Computed values

According to DFT (r2SCAN), Ti₂Sm₃NaSb₂O₁₄ (space group C2/m, monoclinic) has a distance between the nearest titanium and oxygen atoms of 1.94 Å, a distance between the nearest antimony and oxygen atoms of 1.96 Å, a distance between the nearest samarium and oxygen atoms of 2.22 Å and a distance between the nearest sodium and oxygen atoms of 2.25 Å. At the DFT (r2SCAN) level, La₇Ga₃ intermetallic (space group P6₃mc, hexagonal) shows a distance between the nearest lanthanum and gallium atoms of 3.12 Å.